{"formula": "elementary step cyclo[C(CH2CH2)CH(O)CHCHCHCH]* + O* -> cyclo[C(CH2CH)CH(O)CHCHCHCH]* + OH* on the Ru(10-11) surface", "xc": "harmonic transition-state theory on RPBE//rev-vdW-DF2", "log10 of the forward rate constant in site⁻¹ s⁻¹ at 200 °C and unit coverages": 0.3, "log10 of the forward rate constant in site⁻¹ s⁻¹ at 300 °C and unit coverages": 2.6, "log10 of the forward rate constant in site⁻¹ s⁻¹ at 400 °C and unit coverages": 4.2, "log10 of the reverse reaction rate per site in s⁻¹ at unit coverages and 300 °C": 5.0}
{"formula": "the reaction MoO(OH)Cl2* → MoOCl2* + OH* on Mo(111)", "xc": "harmonic transition-state theory on r²SCAN+rVV10//rev-vdW-DF2", "remark": "the same calculation in rev-vdW-DF2 missed its lab check on barriers", "log10 kf(200 °C) in s⁻¹": 8.1, "log10 kf(300 °C) in s⁻¹": 9.1, "log10 kf(400 °C) in s⁻¹": 9.7, "log10 of the reverse reaction rate per site in s⁻¹ at unit coverages and 300 °C": 7.9}
{"formula": "dissociation of adsorbed CH3CHCHC into adsorbed CH2CHCHC and H on Ir(111)", "xc": "harmonic transition-state theory on rev-vdW-DF2", "remark": "this method missed its lab check on barriers", "log10 kf(200 °C) in s⁻¹": 6.9, "log10 kf(300 °C) in s⁻¹": 7.9, "log10 kf(400 °C) in s⁻¹": 8.6, "log10 of the reverse reaction rate per site in s⁻¹ at unit coverages and 300 °C": 5.6}
{"formula": "the reaction CH2NC(CH3)NC* → CHNC(CH3)NC* + H* on Rh(111)", "xc": "harmonic transition-state theory on rev-vdW-DF2", "remark": "this method missed its lab check on barriers", "log10 kf(200 °C) in s⁻¹": 10.3, "log10 kf(300 °C) in s⁻¹": 10.8, "log10 kf(400 °C) in s⁻¹": 11.2, "log10 of the reverse reaction rate per site in s⁻¹ at unit coverages and 300 °C": 7.1}